Computed values

NaBiO2 (C2/c, #15); r2SCAN meta-GGA; specific heat cv at 298 K: 0.329 J/g·K
CsCrF4 (P-62m, #189); r²SCAN+U and HSE06; highest polar LO phonon frequency: 647 cm⁻¹
BaGeTeO6 (P312, #149), at 600 K; r2SCAN meta-GGA; median MFP of heat-carrying phonons: 11 nm; median group velocity of heat-carrying phonons: 2.8 km/s; τ_median of heat-conducting phonons: 4.7 ps
Ba4MgSi2N6 (Fddd, #70); r2SCAN meta-GGA; ion-clamped dielectric constant: 5.43; ionic dielectric constant ε_ion: 16.4; refractive index n: 2.33; n_max − n_min: 0.084; sub-bandgap reflectance: 0.160; electronic polarizability volume: 32.6 Å³ per formula unit